compound  symmetry  theory  maximum polar LO phonon wavenumber [cm^-1]
Ga1 S5 Sc1 Sr2  Cmc2$_{1}$  r²SCAN  408
Co1 Cr1 Fe1 O4  Imma  r2SCAN+U and HSE06  721
As1 P1 Sn1 Zn1  I2$_{1}$2$_{1}$2$_{1}$  r²SCAN  335
Ba4 P4 Sn1  P4$_{2}$/nmc  r2SCAN and r2SCAN+rVV10  327
Co3 Fe1 Se4  Cm  r2SCAN+U and HSE06  274
H1 Se1 Y1  P-6m2  r²SCAN  1190
B2 Ba1 O5 Zn1  C2  r²SCAN  1472
Ba1 S4 Sn1 Zn1  Fdd2  r2SCAN and r2SCAN+rVV10  392
Cu4HfS4  I-42m  r²SCAN  418
O9 P2 Sn4  P2$_{1}$/c  r²SCAN  1132
O8 W2 Zr1  Pmn2$_{1}$  r²SCAN  1037
Ba8 Bi4 O17  P1  r²SCAN  621